Simulation summary

crystal, symmetry, theory, volume [Å³ per atom]
Fe2SmC2, I4/mmm, DFT-PBEsol, 11.5
HgCd5SSe5, R3, DFT-PBEsol, 27.7
CdNaBr3, R-3, DFT (LDA), 27.0
Hg4S2SeTe, I-42m, DFT-r2SCAN, 29.2